DFT results

Formula & Symmetry & Case & Theory & Remark & Result \\
\hline
LaCu2Bi2S2O4 & C2/m & B substituting for S, 1 in 8 & HISS & - & density of electronic states g(E) within roughly 0.4 eV on either side of the Fermi level 0.119 states/eV per atom \\
cubic Ir$_{2}$U & Fd$\bar{3}$m & La-for-U substitution (LaU), 1 of 8 replaced & HISS & - & density of electronic states g(E) within roughly 0.4 eV on either side of the Fermi level 0.585 states/eV per atom; spin polarization near E$_{F}$ 15.87 %; maximum site-projected spin moment 2.469 μB \\
SrPt2In2 & C2/m & (010) surface, 8.8 Å film & r2SCAN+SOC & - & surface energy σ 0.99 J m⁻² \\
monoclinic Sb$_{3}$Se$_{2}$Te$_{2}$ (001) surface & C2/m & 14.3 Å thin film & HISS & - & computed band gap E$_{g}$ 0.00 eV \\
BaCo$_{2}$N$_{2}$ & - & slab model of the (101) surface, ~8 Å thick, indexed on the ordered crystal's axes, outermost Co replaced by Cu & WC & - & density of electronic states g(E) within roughly 0.2 eV on either side of the Fermi level 0.458 states/eV per atom; spin polarization near E$_{F}$ -23.66 %; maximum site-projected spin moment 0.749 μB \\
SrTiF5 & C2/c & Zr substituting for Ti, 1 in 4 & DFT-r2SCAN & - & computed widest DOS gap near the Fermi level E$_{F}$ 4.825 eV; computed energy of the lowest unoccupied state relative to the highest occupied state 0.000 eV \\
Sb$_{2}$Sr$_{2}$Te & - & slab model of the (101) surface, ~12 Å thick, indexed on the ordered crystal's axes, outermost Sb replaced by Nb & HSEsol+SOC & - & computed band gap E$_{g}$ 0.00 eV \\
scheelite-type BaWO4 & I41/a & Er substituting for W, 1 in 4 & DFT-PBEsol & - & net spin magnetisation per cell 6 μB; maximum site-projected spin moment 3.134 μB \\
trigonal S$_{2}$Se$_{8}$Sn$_{4}$Ti & P3m1 & P-for-S substitution (PS) (site 2 of 2), 1 of 6 replaced & DFT-r2SCAN & doubtful: it includes the strain energy of another functional's geometry & substitutional energy 2.09 eV \\
trigonal HgSTe$_{3}$Zn$_{3}$ (11$\bar{2}$0) surface & P3m1 & 8.5 Å thin film & DFT-r2SCAN & - & VBM depth below vacuum 5.47 eV \\
orthorhombic TaTiW$_{4}$ & Cmmm & - & DFT-HSE06 & - & density of electronic states g(E) within roughly 0.2 eV on either side of the Fermi level 0.560 states/eV per atom \\
FrNa2SbS4 & I-42m & (100) surface, 7.3 Å film & TASK & - & VBM depth below vacuum 6.01 eV \\
AgZn4 & I4/m & (110) surface, 4.3 Å film & DFT-PBEsol & - & WF 4.27 eV \\
rhombohedral Au$_{2}$CuZn$_{4}$ (0001) surface & R$\bar{3}$m & 13.6 Å thin film & DFT-HSE06 & - & WF 4.00 eV \\
hexagonal C$_{2}$N$_{3}$Nb$_{4}$W & P$\bar{6}$m2 & Hf-for-W substitution (HfW), 1 of 4 replaced & r2SCAN+SOC & - & substitutional energy -2.79 eV \\
monoclinic Sc$_{6}$SeTe$_{2}$ & C2/m & - & DFT-r2SCAN & - & ΔE$_{f}$ -1.02 eV/atom \\